PBEsol+D3(BJ) predicts that orthorhombic Cd2ZnSeTe2 in No. 36 has an E_form of -0.25 eV/atom.

DFT-PBEsol predicts that trigonal MoRuIrO6 in No. 156 (under biaxial strain of -1% in the (0001) plane) has an average volume per atom of 9.4 A^3/atom.

DFT-r2SCAN gives orthorhombic Ta2V2CN in No. 44 a ρ_calc of 10.86 g/cc, a nearest-neighbor distance averaged over all atoms of 1.998 Å, a unit-cell edge length a of 4.165 Å, a unit-cell parameter b of 4.268 Å, a c of 8.428 Å and an average V-site bond length (3 nearest neighbors) of 2.061 Å.

DFT (LDA) predicts that cubic CaLiLuIn in No. 216 has a DOS within ~0.2 eV of E_F of 0.642 states/eV per atom and an average Fermi velocity of 3.780 10⁵ m/s.

DFT-PBEsol gives tetragonal SrCu2SiS4 in No. 121 (under biaxial strain of +2.4% in the (001) plane) an average volume per atom of 19.2 A^3/atom.

DFT (LDA) gives hexagonal LiSnN in No. 186 an average volume per atom of 14.4 A^3/atom.

DFT-PBEsol gives YAuLi in Cm an average volume per atom of 19.9 A^3/atom.

DFT-r2SCAN predicts that CsHO in Cmc21 has an average electronic part of the relative permittivity of 2.771 and a direction-averaged n(0) of 1.665.